strontium carbonate in Cmcm by a fit to the RPA's screening (on r2SCAN's bands) -> reciprocal screening length 1.33 Å⁻¹